When tetragonal KMgBi (P4/nmm) is calculated with HSE06 with spin-orbit coupling, the band gap by HSE06 with spin-orbit coupling is 0.44 eV and the inversion energy by HSE06 (negative if inverted) is 0.44 eV.
When rhombohedral SrReO₃ (R3̄c) (spins: c) is calculated with HSE06 with spin-orbit coupling, the band gap by HSE06 with spin-orbit coupling is 2.36 eV and the inversion energy by HSE06 (negative if inverted) is 2.63 eV.